At the LDA level, a (001)-oriented slab of CoFe (≈8-Å-thick layer, film plane {110} in the underlying cubic frame) shows a work function of 5.20 eV.